Calculated properties

With HSE06@PBE, we obtain for SnCN2H5IBr2 in Pm a computed band gap of 1.54 eV.

With WC, we obtain for the (101̄0) surface of hcp cadmium metal (thickness t = 7.6 Å) (remark: doubtful: it includes the strain energy of another functional's geometry) a surface energy of 0.51 J/m². Experiment gives Cd (phase not stated) a mean surface energy of 0.675 J/m² (563 to 573 K).